{"formula": "amorphous GeSe2", "case": "reaction Ge-Se + HBr → Ge-Br + H-Se of one molecule with one Ge-Se bond, at one 2.5 Å bond picked for a low transition state, with the attacked Ge bonded to 3 Se, and the leaving Se to 2 Ge at an angle of 93° to the bond, with the molecule beside it, before it reacts", "xc": "r2SCAN+rVV10", "remark": "a learned potential made the glass", "Bader charge on the attacked Ge atom [e]": 0.70, "partial charge (Bader) on the leaving Se [e]": -0.56, "Bader charge q of the Br from the incoming molecule [e]": -0.22, "q_Bader(transferred H) [e]": 0.16}
{"formula": "amorphous GeSe", "case": "reaction Ge-Se + CH3OH → Ge-OCH3 + H-Se of one molecule with one Ge-Se bond, at one 2.41 Å bond picked for a low transition state and for a low product, with the attacked Ge bonded to 1 Se and 3 Ge, and the leaving Se to 2 Ge at an angle of 113° to the bond, in the product", "xc": "r2SCAN+rVV10", "remark": "a learned potential made the glass; the attacked bond doesn't fully break", "Bader charge on the attacked Ge atom [e]": 0.82, "partial charge (Bader) on the leaving Se [e]": -0.26, "Bader charge q of the O from the incoming molecule [e]": -1.18, "q_Bader(transferred H) [e]": -0.01}